DFT results

Within DFT (PBEsol), orthorhombic ordered RuP0.5As0.5 [Pmn21, no. 31] is found to have a lowest optical phonon frequency at Γ (imaginary shown as negative) of 89.59 cm-1.
The Ge_As defect (site 1 of 2) in monoclinic Al4PAs2Sb [Pm, no. 6] (25% Ge-doped) was studied in r²SCAN+D3(BJ), where its calculated maximum gap around the Fermi energy equals 1.093 eV and its calculated energy gap between occupied and unoccupied states equals 0.000 eV.
monoclinic Sc2Ge4TaNbO16 [C2, no. 5] was studied in DFT (r2SCAN), where its calculated E_gap equals 3.4 eV.
Within PET-OMAD-S (machine-learned potential), the (001) surface of Ge [P43212] (7.0 Å film, hydrogen-capped) is found to have a surface formation energy with respect to the bulk and H2 molecules of 0.432 J/m^2.